formula & space group & theory & remark & result \\
\hline
NbMo3S8 (niobium molybdenum sulfide) & Imm2, no. 44 & GFN1-xTB (tight binding) & - & mean atomic volume 17.3 Å³/atom \\
Ca6PSbCl6 & P4/mmm, no. 123 & DFT (PBEsol) & - & frequency of the lowest Γ-point optical mode (negative values denote imaginary frequencies) 51.62 1/cm \\
Mn3Co3Si2 (manganese cobalt silicide) & P-4m2, no. 115 & DFT-LDA & doubtful: it includes the strain energy of another functional's geometry & formation enthalpy -0.24 eV/atom \\
NbMo2N3 (niobium molybdenum nitride) & P-6m2, no. 187 & DFT (PBEsol) & - & mean atomic volume 10.0 Å³/atom \\
InGa2N3 (indium gallium nitride) & Cm, no. 8 & DFT (PBEsol) & - & mean atomic volume 12.7 Å³/atom \\
CaTi2S4 & Imma & PET-OMat-S (machine-learned potential) & - & mean atomic volume 21.5 Å³/atom \\
CdPTe3 & C2/m & PBE+D3(BJ) & - & me* 0.33 mₑ \\
Ba2BiNbO6 (barium bismuth niobium oxide) & Pmm2, no. 25 & revTPSS & doubtful & me* 1.53 mₑ \\
ordered Cu2S0.5Se0.5 & Amm2, no. 38 & r2SCAN meta-GGA & doubtful: the gap is so narrow that the bands may be crossed or inverted & computed minimum vertical band gap 0.627 eV \\
MnSnO4 (manganese tin oxide) & Cmmm, no. 65 & DFT (PBE) & - & unit-cell edge length a 6.509 angstrom; lattice parameter b 6.614 angstrom; lattice parameter c 3.085 angstrom; mass per unit volume 5.944 g cm⁻³; nearest-neighbor distance averaged over all atoms 1.944 angstrom \\
KVO2S & P4mm, no. 99 & LAK & doubtful: it includes the strain energy of another functional's geometry & formation enthalpy -2.00 eV/atom \\
Pt4GeSi3 & R3m & revPBE & - & density of states within about 0.2 eV of the Fermi energy 0.221 states/eV per atom \\